First-principles data

tetragonal Nb4MoGe3 [I4/mcm] / PBEsol (remark: without LO-TO splitting) / highest optical phonon frequency at Γ: 309 cm-1
orthorhombic HgGeS [Pmn2_1] / PET-OMAD-S (machine-learned potential) (remark: without LO-TO splitting) / highest optical phonon frequency at Γ: 271 cm-1
Mg3La2O6 [R3m] / SevenNet-l3i5 (machine-learned potential) (remark: without LO-TO splitting) / highest optical phonon frequency at Γ: 665 cm-1
orthorhombic HfFePb [Pnma] / PET-OMat-S (machine-learned potential) (remark: without LO-TO splitting) / highest optical phonon frequency at Γ: 232 cm-1